r2SCAN+rVV10 predicts that a (10-10)-oriented surface of Y₃CuGa₂Al₃ (P-62m, hexagonal) (slab thickness = 17.9 Å) has a density of states within about 0.2 eV of the Fermi level of 0.373 states/eV per atom.

MS-PBEl predicts that a (100)-oriented surface of Zr₂TaGe₂ (P4/mbm, tetragonal) (slab thickness = 6.9 Å) has a density of states within about 0.2 eV of the Fermi level of 0.999 states/eV per atom.

r2SCAN+SOC gives Pd₄AuCu (P4/mmm, tetragonal) a density of states within about 0.2 eV of the Fermi level of 1.182 states/eV per atom.

vdW-DF3-opt1 gives Y₃Ge₂ (P4/mbm, tetragonal) a density of states within about 0.2 eV of the Fermi level of 0.864 states/eV per atom.